| crystal | symmetry | case | method | remark | result | expt. |
|---|---|---|---|---|---|---|
| O6 Ta1 Y1 Zr1 | P42nm, no. 102 | - | GGA-PBEsol | - | E_form -3.3 eV per atom | - |
| Cu1 Ni1 Rh1 Ti1 | Pmmm, no. 47 | - | HSEsol | - | frequency of the lowest Γ-point optical mode (negative values denote imaginary frequencies) 167.9 cm⁻¹ | - |
| Ag1 Co2 Mn1 N1 | P4/mmm, no. 123 | - | PBEsol+DMFT | - | max. long-lived d moment (PM state) 3.526 μ_B; largest instantaneous d-shell magnetic moment 3.691 μ_B | - |
| Br4 Fe1 Li1 | Cmmm, no. 65 | - | LDA | - | magnetic moment 0.0 μB/atom | - |
| F7 In1 La1 Lu1 | Amm2, no. 38 | - | r²SCAN | doubtful | reciprocal of the direction-averaged inverse hole effective mass 4.567 m₀ | - |
| LiGaSeS | I212121 | - | HSEsol | - | volume per atom 21 Å³ per atom | - |
| Au1 Pd1 Sn4 | P4/mmm, no. 123 | - | HSE06 | - | density of electronic states g(E) within roughly 0.4 eV on either side of the Fermi level 0.378 states/eV per atom | - |
| Ge1 Si1 Sn1 | Imm2, no. 44 | - | vdW-DF-cx | - | density of electronic states g(E) within roughly 0.2 eV on either side of the Fermi level 0.472 states/eV per atom; average vF 11.57 10⁵ m/s | - |
| Cr1 Mo2 Ti1 | P4/mmm, no. 123 | - | RPA@r2SCAN | - | E_form 0.0 eV per atom | - |
| ZnSnBi2 | I-42d | +1.5% uniaxial strain along [001], other dimensions held | GGA-PBEsol | without LO-TO splitting | maximum zone-center phonon frequency (no LO-TO splitting) 167 cm⁻¹ | - |
| Ba1 Se4 W1 | I41/amd, no. 141 | - | HSE06 | - | calculated E_gap 1.7 eV | - |
| Au1 Cu2 In2 | P3m1, no. 156 | - | SCAN | - | density of electronic states g(E) within roughly 0.2 eV on either side of the Fermi level 0.246 states/eV per atom | - |
| Bi1 Cu2 In1 | Pmmn, no. 59 | - | HSE06 | - | density of electronic states g(E) within roughly 0.2 eV on either side of the Fermi level 0.320 states/eV per atom | - |
| Ru5 Ta1 | Cmmm, no. 65 | - | LDA | - | density of electronic states g(E) within roughly 0.2 eV on either side of the Fermi level 1.010 states/eV per atom | - |
| I4 K2 Pb1 | C2/m, no. 12 | - | HSE06 | - | frequency of the lowest Γ-point optical mode (negative values denote imaginary frequencies) 32.60 cm⁻¹ | - |
| N6 Nb5 Ti1 | P-62m, no. 189 | - | PET-OMat-S (machine-learned potential) | - | frequency of the lowest Γ-point optical mode (negative values denote imaginary frequencies) 182.1 cm⁻¹ | - |
| Bi1 In4 P2 Sb1 | P-4m2, no. 115 | - | AM05 | - | frequency of the lowest Γ-point optical mode (negative values denote imaginary frequencies) 27.06 cm⁻¹ | - |
| Br1 I2 Lu1 | P21/m, no. 11 | +1.5% biaxial strain in the (010) plane, other dimensions held | r2SCAN+D3(BJ) | without LO-TO splitting | maximum zone-center phonon frequency (no LO-TO splitting) 164 cm⁻¹ | - |
| Mo1 O2 S2 Tl2 | C2/c, no. 15 | - | HSE12s | - | transverse elastic wave velocity in the polycrystal 0.789 km s⁻¹; θD from the mean sound velocity 89.42 K | - |
| tetragonal BaO2 | I4/mmm | +3.6% shear strain between [001] and [110] | GGA-PBEsol | - | static dielectric constant ε0 16 | unstrained BaO2 (I4/mmm): static permittivity = 10.7 (298 K, at 2 MHz) |
| Pd2 Pt1 Ta1 | P4/mmm, no. 123 | - | HSE06 | - | bulk elastic modulus 244 GPa | - |
| Ga2 Ni4 Ti1 Y1 | P-6m2, no. 187 | on the lattice of YScNi4Ga2 | HSE06 | - | density of electronic states g(E) within roughly 0.2 eV on either side of the Fermi level 0.620 states/eV per atom | - |
| Al1 B1 N1 P1 | Pmm2, no. 25 | -2.4% uniaxial strain along [001] | GGA-PBEsol | - | volume per atom 11 Å³ per atom | - |
| α-tin | Fd-3m, no. 227 | +0.8% uniaxial strain along [001] | WC | - | density of electronic states g(E) within roughly 0.2 eV on either side of the Fermi level 0.083 states/eV per atom | - |
| Ag1 Cu7 S4 | Cm, no. 8 | - | rVV10 | - | volume per atom 16 Å³ per atom | - |
| half-Heusler TiIrSb | F-43m | +1.2% uniaxial strain along [110] | GGA-PBEsol | - | energy relative to the unstrained structure 1.461 meV/atom; applied uniaxial stress (σ > 0 for tension) 2.203 GPa | - |
| Mg2 S4 Si1 | Fd-3m, no. 227 | - | r²SCAN | - | E_form -1.2 eV per atom | - |
| CuAgP | F-43m | - | GGA-PBEsol | - | volume per atom 16 Å³ per atom | - |
| Al1 Ba1 Zn3 | I4mm, no. 107 | - | PET-OMat-S (machine-learned potential) | - | E_form -0.2 eV per atom | - |
| Al1 In1 Y3 Zn1 | I4/mmm, no. 139 | - | PET-OMat-S (machine-learned potential) | - | bulk elastic modulus 60 GPa | - |
| Co2 Rh1 Ti3 | P4/mmm, no. 123 | - | GGA-PBEsol | - | density of electronic states g(E) within roughly 0.2 eV on either side of the Fermi level 1.168 states/eV per atom; spin polarisation of the electronic states near the Fermi level 1.89 %; shear modulus (VRH average) 49.24 GPa; E_VRH 135.4 GPa; single-crystal elastic constant C11 249.7 GPa; single-crystal elastic constant C12 143.8 GPa | - |
| Co1 Fe1 Si1 W1 | F-43m, no. 216 | - | r²SCAN | - | E_form -0.1 eV per atom | - |